Simulation summary

amorphous Ge<sub>0.32</sub>Sb<sub>0.1</sub>Te<sub>0.58</sub> by a learned potential → mass density (ρ) 5.668 g cm⁻³, atom density 31.19 atoms/nm³, ⟨r⟩ 3.085
amorphous Zr44Al37Ta19 oxide by r2SCAN+rVV10 (remark: a learned potential made the glass) → mass density (ρ) 5.448 g cm⁻³, E 133 GPa, mean cationic coordination number ⟨CN⟩ 5.71, mean bond length 2.005 Å, E<sub>form</sub> -3.37 eV/atom
amorphous silicon boron oxynitride (B/(Si+B) = 0.25, N/(N+O) = 0.19) by r2SCAN+rVV10 (remark: a learned potential made the glass) → mass density (ρ) 2.261 g cm⁻³, E 80.0 GPa, mean cationic coordination number ⟨CN⟩ 3.72, mean bond length 1.599 Å, E<sub>form</sub> -2.45 eV/atom
amorphous Al<sub>0.36</sub>Zr<sub>0.29</sub>Hf<sub>0.18</sub>Si<sub>0.17</sub>O<sub>1.82</sub> by r2SCAN+rVV10 (remark: a learned potential made the glass) → mass density (ρ) 5.006 g cm⁻³, E 126 GPa, mean cationic coordination number ⟨CN⟩ 5.36, mean bond length 1.965 Å, E<sub>form</sub> -3.38 eV/atom
amorphous Ga<sub>0.12</sub>Ge<sub>0.115</sub>Sb<sub>0.08</sub>Se<sub>0.685</sub> by a learned potential → mass density (ρ) 4.480 g cm⁻³, atom density 33.49 atoms/nm³, ⟨r⟩ 2.655
amorphous Ge<sub>0.26</sub>As<sub>0.05</sub>Sb<sub>0.13</sub>Se<sub>0.56</sub> by r2SCAN+rVV10 (remark: a learned potential made the glass) → mass density (ρ) 4.693 g cm⁻³, E 20.8 GPa, ⟨CN⟩ 2.74, mean bond length 2.483 Å, E<sub>form</sub> -0.153 eV/atom
amorphous Zn<sub>0.78</sub>Ge<sub>0.22</sub>O<sub>1.22</sub> by r2SCAN+rVV10 (remark: a learned potential made the glass) → mass density (ρ) 5.229 g cm⁻³, E 82.2 GPa, mean cationic coordination number ⟨CN⟩ 4.21, mean bond length 1.940 Å, E<sub>form</sub> -1.62 eV/atom
amorphous Sn<sub>0.45</sub>Zn<sub>0.26</sub>W<sub>0.18</sub>Ga<sub>0.11</sub>O<sub>1.865</sub> by r2SCAN+rVV10 (remark: a learned potential made the glass) → mass density (ρ) 6.433 g cm⁻³, E 99.9 GPa, mean cationic coordination number ⟨CN⟩ 5.31, mean bond length 2.001 Å, E<sub>form</sub> -1.86 eV/atom